DFT results

α-cristobalite SiO2(101) with 4.9 single silanols per nm², band of the bend of OH bonded to Si (mixed with the motion of the slab's own bonds; the lower in wavenumber of 2 such; 2 modes per cell) at the reacting site after the step O-SiMe3* + ZrCl4 → O-ZrCl3* + SiMe3Cl (earlier: SiMe3(NMe2) binds at O-H and loses NMe2 as HNMe2), 1.6 nm² cell | DFT-PBEsol (remark: not checked against measurements; the product may have lower forms; less sure, as it couples to atoms that were held; rough, from few k-points) | in-plane IR intensity per cell (x + y): 320 km/mol